{"compound": "ordered Ga0.6Al0.4P0.6Sb0.4", "space_group": "Imm2", "method": "r2SCAN meta-GGA", "lattice parameter a [Å]": 4.055, "unit-cell edge length b [Å]": 20.34, "unit cell dimension c [Å]": 5.695, "theoretical density [g/cc]": 4.239, "mean distance to the closest neighbouring atom [Å]": 2.418, "shortest Sb–neighbor distance in the first coordination shell [Å]": 2.585}
{"compound": "ordered Ga0.2Al0.8P", "space_group": "I-4m2", "method": "PET-OMAD-S (machine-learned potential)", "stiffness matrix element C44 [GPa]": 56.31, "Poisson's ratio (Hill)": 0.276, "Vickers hardness H_V from an empirical formula [GPa]": 6.518, "v_L (polycrystal) [km s⁻¹]": 7.178, "transverse sound velocity v_t of the polycrystalline aggregate [km s⁻¹]": 3.993, "θ_D^el [K]": 484.6}